Calculated properties

- SnCdSSe, free-standing 2D crystal, in-plane ε<sub>xx</sub> = ε<sub>yy</sub> = -0.8%: DFT (PBEsol) electron affinity χ 3.77 eV
- WMoS4, sheet, +1.5% biaxial strain in its plane: HSE06 hybrid DFT electron affinity χ 4.16 eV
- HfW2S3Se3, sheet, +0.5% biaxial strain in its plane: r2SCAN meta-GGA (remark: doubtful) electron affinity χ 5.45 eV
- GeSb<sub>2</sub>Se<sub>4</sub>, free-standing 2D crystal: r2SCAN meta-GGA (remark: doubtful) electron affinity χ 5.53 eV
- Sb<sub>2</sub>Se<sub>3</sub>, free-standing 2D crystal: revPBE+D3(BJ) electron affinity χ 4.20 eV
- WSe<sub>2</sub>, free-standing 2D crystal, keeping the WS<sub>2</sub> lattice: DFT (PBEsol) electron affinity χ 3.57 eV
- BiInSe<sub>2</sub>Te, free-standing 2D crystal, in-plane ε<sub>xx</sub> = ε<sub>yy</sub> = +1%: DFT (PBE) (remark: doubtful) electron affinity χ 4.57 eV
- GeSc<sub>2</sub>SeTe<sub>3</sub>, free-standing 2D crystal: MS2 (remark: doubtful) electron affinity χ 4.74 eV
- GeSSe, free-standing 2D crystal: HSE06+SOC (remark: doubtful) electron affinity χ 5.80 eV
- MoO3, sheet: PBE+U electron affinity χ 6.56 eV
- AlN, free-standing 2D crystal, uniaxial strain of +1.6% parallel to the shortest primitive vector: PBE0@PBE electron affinity χ 1.84 eV
- ordered InSe<sub>0.5</sub>S<sub>0.5</sub>, free-standing 2D crystal: PBE+D3 (remark: doubtful) electron affinity χ 4.63 eV
- HfSnS<sub>4</sub>, free-standing 2D crystal: DFT (PBEsol) electron affinity χ 6.26 eV
- CaZnCl<sub>4</sub>, free-standing 2D crystal: HSEsol electron affinity χ 3.19 eV
- SnO, sheet: DFT-LDA electron affinity χ 2.75 eV
- MoSSe, free-standing 2D crystal, in-plane ε<sub>xx</sub> = ε<sub>yy</sub> = -1%: rSCAN electron affinity χ 4.12 eV